With r2SCAN+rVV10, we obtain for the (001) surface plane of PtSbI (P21/m) an ionization potential of 5.04 eV.
With r2SCAN+rVV10, we obtain for the (10-14) surface plane of CaMgTe2 (R-3m) an ionization potential of 4.98 eV.